1. Co at the Σ5 (210)[001] symmetric tilt grain boundary of Ir (fcc), with 1.21 solute atoms per square nanometre: DFT (r2SCAN) (remark: this method missed its lab check) most negative segregation energy among the sites, from the most stable site in bulk Ir (negative = attractive) -0.21 eV